Simulation summary

GGA-PBEsol predicts that the (001) surface of CrAsTe (P213) (6.3 Å film) has a mean NN distance of 2.498 angstrom, a distance between the top and bottom atomic planes of the slab of 4.221 angstrom and a minimum distance between any two atoms of 2.414 angstrom.
PBEsol+U predicts that Pb incorporated on the Li sublattice (Pb_Li) in F1 Li1 Ni1 O4 S1 (P-1) (on 1 of 4 sublattice sites) (remark: doubtful: the moment doesn't fit the electron count, so bands are partly filled on this k-mesh) has a total spin magnetic moment of the cell of 0.570 Bohr magnetons and a maximum spin magnetic moment on a single atom of 1.730 Bohr magnetons.
GGA-PBEsol predicts that Al2 Ce1 Ge2 (11-20) (P-3m1) (8.5 Å slab) (remark: doubtful) has a spin polarization near the Fermi level of 61.41 %.
HSE predicts that a neutral Cu-site vacancy (V_Cu) in Ca1 Cu1 In4 (P2₁/m) (calculated in a cell of 24 atoms) has a density of states within about 0.4 eV of the Fermi energy of 0.275 states/eV per atom.
mBEEF predicts that Ge1 K2 Mg1 S4 (I-42m) (remark: doubtful: it includes the strain energy of another functional's geometry) has a formation enthalpy of -1.21 eV/atom.
GGA-PBEsol gives theta-alumina (100) (11.5 Å slab) a VBM depth below vacuum of 6.96 eV.
r²SCAN predicts that Al1 Fe2 Zn1 (100) (I-4m2) (3.6 Å slab) (remark: doubtful) has a spin polarization near the Fermi level of -36.93 %.
GGA-PBEsol gives Ni1 Pd1 Sb1 (F-43m) a lowest optical phonon frequency at Γ (imaginary shown as negative) of 140.8 1/cm.